Computed values

Q: What does transition-state theory on RPBE with r2SCAN+rVV10's prefactor give for a lone Mn adatom at a step of Ag(100) whose edge runs along a close-packed row (remark: the same calculation in r2SCAN+rVV10 missed its lab check on barriers)?
A: The k_edge per path for hopping along the step foot (T = 25 °C) is 1.8e+07 s⁻¹, the k_edge per path for hopping along the step foot (T = 100 °C) is 2e+08 s⁻¹, the k_edge per path for hopping along the step foot (T = 250 °C) is 3.3e+09 s⁻¹ and the k_edge per path for hopping along the step foot (T = 400 °C) is 1.6e+10 s⁻¹.